Computed values

formula & space group & system & method & remark & result & experimental value \\
\hline
Zr₆W & R3̄ & - & PBEsol & - & volume 21.0 Å³ per atom & - \\
γ-TiCu & P4/nmm & +1.5% shear strain between [001] and [100] & EAM (force field) & - & energy relative to the unstrained cell 0.736 meV/atom; shear stress 1.097 GPa & - \\
B6NP4As & P3m1 & at 5 GPa & HSE06 & - & theoretical smallest direct gap 1.140 eV & - \\
SnSi5 & P-3m1 & - & AM05 & - & density of states within about 0.4 eV of the Fermi level 0.213 states/eV per atom & - \\
Na₆HgSn₂ & C2/m & - & PBEsol & - & formation energy -0.21 eV per atom & - \\
Lu₂NBi & P4/nmm & - & r2SCAN & - & volume 21.8 Å³ per atom & - \\
Mn₅B₂ & C2/c & - & PBEsol & - & density of states within about 0.4 eV of the Fermi level 1.090 states/eV per atom; spin polarisation near the Fermi level 8.21 %; largest spin moment on one atom 1.040 μB & - \\
UCoAl & P6̄2m & - & optB86b-vdW & - & theoretical band gap 0.00 eV & band gap = 0 eV (ZrNiAl type, a metal, no gap) \\
Ti₃Ta₂NbGe₄ & Amm2 & +1% biaxial strain in the (001) plane & PET-MAD-S 1.6 (machine-learned potential) & - & energy relative to the unstrained cell 2.646 meV/atom; mean in-plane stress, positive in tension 2.604 GPa & - \\
Pb3Zn2Te5 & R-3m & - & r2SCAN & - & volume 30.0 Å³ per atom & - \\
HfFeBC & P4/nmm & +3% biaxial strain in the (001) plane & r²SCAN+SOC & not the ground state & density of states within about 0.2 eV of the Fermi level 0.306 states/eV per atom; largest spin moment on one atom 1.651 μB; largest orbital moment on one atom, in size 0.039 μB & - \\
VAu2 & Cmcm & +1.2% biaxial strain in the (010) plane & PBEsol & - & density of states within about 0.4 eV of the Fermi level 0.941 states/eV per atom; largest spin moment on one atom 1.903 μB; energy relative to the unstrained cell 4.960 meV/atom; mean in-plane stress, positive in tension 3.895 GPa & - \\